Formula & Symmetry & System & Functional & Remark & Calculated Eg [eV] \\
\hline
La₃Pt₂NiIn₃ (10-10) & No. 189 & 13.1 Å thick film & HISS & - & 0.00 \\
ZrNiAuAl (11-20) & No. 164 & 10.6 Å thick film & DFT (PBEsol) & - & 0.00 \\
Mg₃Cd₂HgTe₆ & No. 8 & - & TASK & - & 2.02 \\
HgVO₃ & No. 2 & two-dimensional crystal, 2-layer-thick film & EV93 & - & 2.23 \\
Fe₆Ga (10-11) & No. 166 & 10.2 Å thick film & HSE06 hybrid DFT & - & 0.00 \\
TiMo & Pmmn & (001) surface, 8.9 Å film & r2SCAN+rVV10 & - & 0.00 \\
Mg₂Cd₃S₄Se (11-20) & No. 160 & 6.2 Å thick film & MS-PBEl & - & 2.56 \\
Cd₆Te₃S₂Se & No. 8 & - & HSE06@PBE & - & 1.17 \\
BaSrHfS₄ & No. 65 & - & DFT-LDA & - & 0.58 \\
YWO4 & C2/c & - & HSE06 hybrid DFT & - & 0.00 \\
Al2AsN & Cm & - & PBE0 & - & 2.90 \\
TiTaGe & I4/mmm & (001) surface, 14.1 Å film & HSE06 hybrid DFT & - & 0.00 \\
La₄RhIn (001) & No. 15 & 5.6 Å thick film & r2SCAN meta-GGA & - & 0.00 \\
Ni2Pd2Au3In2 & Cm & - & HSE06 hybrid DFT & - & 0.00 \\
Co₂PdNi₂ (10-11) & No. 166 & 6.6 Å thick film & r2SCAN+rVV10 & - & 0.00 \\
InScO₃ & No. 160 & - & HSE06 hybrid DFT & - & 3.78 \\
Hg₂STe (110) & No. 122 & 6.6 Å thick film & N12-SX & - & 1.50 \\
FeSeS (010) & No. 14 & 13.8 Å thick film & HISS & doubtful: the k-points may have missed a band edge, or a crossing of bands & 2.29 \\
KAlTi2O6 & C2/c & (110) surface, 13.5 Å film & HSE06 hybrid DFT & - & 5.57 \\
CrAl2 & - & (001) film, about 12 Å thick, with In for the outermost Al & PBEsol+DMFT & - & 0.00 \\
YNi₄GaAl₂ (10-10) & No. 166 & 5.8 Å thick film & HSE06 hybrid DFT & - & 0.00 \\
Ta₃Ag₂ & - & thin film exposing the (110) face, thickness of about 7 Å, with substitution of the outermost Ag by Cu & HSE12s & - & 0.00 \\
Ba2In3Bi2 & - & (100) film, about 12 Å thick (on the ordered crystal's own axes), with Pb for the outermost Bi & r2SCAN meta-GGA & - & 0.00 \\
In₂GaP₂As (100) & No. 119 & 8.2 Å thick film & MVS & - & 1.63 \\